Calculated properties

| Formula | System | Method | Remark | Bond dissociation energy (BDE) at 0 K [eV] |
|---|---|---|---|---|
| gas-phase dissociation ZrMeF3 → ZrMeF2 + F | - | PBE0-D3(BJ)//ωB97X-D3(BJ) | not checked against measurements | 6.71 |
| IrF2Cl2 → IrF2Cl + Cl (gas phase) | - | r2SCAN-D4//ωB97X-D3(BJ) | not checked against measurements | 3.03 |
| the gas-phase dissociation Ni(NMe2) → Ni + NMe2 | - | r2SCAN-D4//ωB97X-D3(BJ) | not checked against measurements; the double hybrid and the other functionals disagree; an electronic state is unsure | 2.35 |
| gas-phase dissociation SiMe3Br → SiMe2Br + CH3 | - | B2GP-PLYP-D3(BJ)//ωB97X-D3(BJ) | not checked against measurements | 3.83 |
| gas-phase fragmentation of Cr(PF3) into atomic chromium and PF3 | - | CCSD(T)//ωB97X-D3(BJ) | not checked against measurements | 0.04 |
| dissociation of gaseous RuCl2(CO)4 into RuCl2(CO)3 and CO | - | ωB97M-V//ωB97X-D3(BJ) | not checked against measurements | 1.20 |
| gas-phase dissociation Sb(NMe2)2 → Sb(NMe2) + NMe2 | - | PBE0-D3(BJ)//ωB97X-D3(BJ) | not checked against measurements; a ground state's spin is unsure | 1.99 |
| gas-phase dissociation CuCl(SMe2) → CuCl + Me2S | - | CCSD(T)//ωB97X-D3(BJ) | not checked against measurements | 1.93 |
| dissociation of gaseous InF2(NH2) into InF2 and NH2 | - | ωB97M-V//ωB97X-D3(BJ) | not checked against measurements | 2.90 |
| gas-phase dissociation MoCl4(PMe3) → MoCl4 + PMe3 | - | PBE0-D3(BJ)//ωB97X-D3(BJ) | not checked against measurements | 1.53 |
| gas-phase dissociation SnMe(NMe2)2 → Sn(NMe2)2 + CH3 | - | B2GP-PLYP-D3(BJ)//ωB97X-D3(BJ) | not checked against measurements | 0.82 |
| FeF(CO)4 → Fe(CO)4 + F (gas phase) | - | ωB97M-V//ωB97X-D3(BJ) | not checked against measurements; a ground state's spin is unsure | 3.97 |
| CF3CHF → CF3CH + F (gas phase) | parent molecule: 1,2,2,2-tetrafluoroethyl radical | ωB97M-V//ωB97X-D3(BJ) | not checked against measurements | 5.22 |
| gas-phase dissociation SiH2(NEt2) → SiH(NEt2) + H | - | PBE0-D3(BJ)//ωB97X-D3(BJ) | not checked against measurements | 2.22 |
| gas-phase dissociation MoMeF4 → MoF4 + CH3 | - | CCSD(T)//ωB97X-D3(BJ) | not checked against measurements | 1.90 |
| the gas-phase dissociation TaCpCl4 → TaCpCl3 + Cl | - | PBE0-D3(BJ)//ωB97X-D3(BJ) | not checked against measurements | 3.32 |